Computed values

With RPBE at r2SCAN's lattice, we obtain for the nitrogen–antimony complex (N_i–Sb_Si) in silicon-I (charge 0, Cs symmetry, local vibrational mode: the 2nd highest of 3) a harmonic frequency calculated in the 64-atom host supercell with one k-point of 656 cm-1.